{"formula": "BaC₂N₂Se₂", "sg": "No. 15", "xc": "evGW0@r2SCAN", "computed smallest valence-to-conduction band gap at the same k-point [eV]": 6.242}
{"formula": "MgCd₄S₅", "sg": "No. 160", "case": "-3.6% biaxial strain in the (11-20) plane", "xc": "HSE06", "computed smallest valence-to-conduction band gap at the same k-point [eV]": 2.315, "strain energy Es [meV per atom]": 18.24, "average in-plane normal stress (+ tensile, − compressive) [GPa]": -3.198}
{"formula": "Sr₂MgS₃", "sg": "No. 164", "xc": "HSE06", "computed smallest valence-to-conduction band gap at the same k-point [eV]": 4.101}
{"formula": "Ga₂Se₂Te", "sg": "No. 109", "case": "+4.5% biaxial strain in the (100) plane, other dimensions held", "xc": "BLYP", "computed smallest valence-to-conduction band gap at the same k-point [eV]": 0.865}
{"formula": "CsYTe₂", "sg": "No. 194", "xc": "r2SCAN", "computed smallest valence-to-conduction band gap at the same k-point [eV]": 2.441}
{"formula": "Ba₂ZnH₆", "sg": "No. 164", "case": "+2.4% biaxial strain in the (0001) plane, other dimensions held", "xc": "PBEsol", "computed smallest valence-to-conduction band gap at the same k-point [eV]": 1.341}
{"formula": "Sc6InYN8", "sg": "R3m", "xc": "rev-vdW-DF2", "computed smallest valence-to-conduction band gap at the same k-point [eV]": 0.993}
{"formula": "Ba₂SrAs₂", "sg": "No. 164", "xc": "HSE12", "computed smallest valence-to-conduction band gap at the same k-point [eV]": 1.414, "hole conductivity effective mass (directional harmonic mean) [mₑ]": 0.407}
{"formula": "Zr2TiS3H3I3", "sg": "Cm", "xc": "optPBE-vdW", "computed smallest valence-to-conduction band gap at the same k-point [eV]": 1.393}
{"formula": "Rb2PdF6", "sg": "P-3m1", "case": "at 5 GPa", "xc": "TPSSh", "computed smallest valence-to-conduction band gap at the same k-point [eV]": 3.663}
{"formula": "W₂Mo₂S₇Se", "sg": "No. 156", "case": "-0.75% biaxial strain in the (0001) plane", "xc": "HSE06+D3(BJ)", "computed smallest valence-to-conduction band gap at the same k-point [eV]": 1.959, "strain energy Es [meV per atom]": 1.992, "average in-plane normal stress (+ tensile, − compressive) [GPa]": -2.542}
{"formula": "SrClBr", "sg": "No. 166", "case": "on the lattice of BaClBr", "xc": "r2SCAN", "computed smallest valence-to-conduction band gap at the same k-point [eV]": 5.128}
{"formula": "Sc₂CaSnO₆", "sg": "No. 146", "xc": "DD-r2SCANH", "computed smallest valence-to-conduction band gap at the same k-point [eV]": 6.558}
{"formula": "delafossite CuInO2", "sg": "R-3m", "case": "-1.5% uniaxial strain along [11-20]", "xc": "AM05", "computed smallest valence-to-conduction band gap at the same k-point [eV]": 0.716}
{"formula": "1T-PtS₂", "case": "+2.25% shear strain between [1-100] and [0001]", "xc": "GLLB-SC", "computed smallest valence-to-conduction band gap at the same k-point [eV]": 1.240}
{"formula": "Cd₂Mg₃ZnS₆", "sg": "No. 1", "xc": "HSE06", "computed smallest valence-to-conduction band gap at the same k-point [eV]": 3.305, "hole conductivity effective mass (directional harmonic mean) [mₑ]": 0.626, "Voigt–Reuss–Hill shear modulus [GPa]": 21.80, "Young's modulus E in the Hill approximation [GPa]": 58.49, "polycrystalline Poisson's ratio ν (Hill average)": 0.341, "longitudinal sound velocity vl (polycrystalline) [km s⁻¹]": 5.214}